First-principles data

| compound | space group | theory | remark | net magnetic moment [μB per atom] |
|---|---|---|---|---|
| Cs4HgBi2 | R-3m | r2SCAN+rVV10 | - | 0.00 |
| LiMnTe2 | Pna21 | r2SCAN | - | 1.00 |
| IrTeCl | R3m | r2SCAN+D4 | - | 0.00 |
| AgGe4P3 | Amm2 | r2SCAN | - | 0.00 |
| LuNi3Zn2 | P6/mmm | r2SCAN | - | 0.00 |
| Na2Se2 | P63/mmc | r2SCAN | - | 0.00 |
| CsNi3F12 | P-3 | r2SCAN+U | the magnetic order is undecided | 0.19 |
| NaCuHf2Se5 | Cmcm | HSE06 | - | 0.00 |